DFT results

Ca3Sn2N2 (P2_1/m) | r2SCAN | electronic density of states N(EF) with SO coupling: 0.17 per eV per atom
ScWMo (Imma) | r2SCAN | electronic density of states N(EF) with SO coupling: 1.04 per eV per atom
Mg3AgAu12 (P4/mmm) | r2SCAN | electronic density of states N(EF) with SO coupling: 0.30 per eV per atom
CeAuAl3 (I4mm) | r2SCAN | electronic density of states N(EF) with SO coupling: 0.77 per eV per atom
Hf3As2 (Pnma) | r2SCAN | electronic density of states N(EF) with SO coupling: 0.42 per eV per atom
TiPTe (Immm) | r2SCAN | electronic density of states N(EF) with SO coupling: 0.08 per eV per atom
LaHoPdTe3 (P2_1/m) | r2SCAN+rVV10 | electronic density of states N(EF) with SO coupling: 0.04 per eV per atom
Pt5Al2Si (Pbam) | r2SCAN | electronic density of states N(EF) with SO coupling: 0.39 per eV per atom | atomization energy per atom with SOC: 5.48 eV per atom
RuRh2PtGa4 (R-3m) | r2SCAN | electronic density of states N(EF) with SO coupling: 0.38 per eV per atom
Li3U3VSe8 (R-3m) | r2SCAN | electronic density of states N(EF) with SO coupling: 0.28 per eV per atom
TaNb6W3 (P2_1/m) | r2SCAN | electronic density of states N(EF) with SO coupling: 0.95 per eV per atom | atomization energy per atom with SOC: 6.85 eV per atom
Pt4Cu3 (R3) | r2SCAN | electronic density of states N(EF) with SO coupling: 0.77 per eV per atom | atomization energy per atom with SOC: 4.74 eV per atom
TaNb2Tc3 (P4/mmm) | r2SCAN | electronic density of states N(EF) with SO coupling: 0.26 per eV per atom
Y2Pt4AgAl3 (P-4m2) | r2SCAN | electronic density of states N(EF) with SO coupling: 0.46 per eV per atom
Sr4Pt (Pm-3m) | r2SCAN | electronic density of states N(EF) with SO coupling: 0.67 per eV per atom
SrTiTaIr2 (I-4m2) | r2SCAN | electronic density of states N(EF) with SO coupling: 0.66 per eV per atom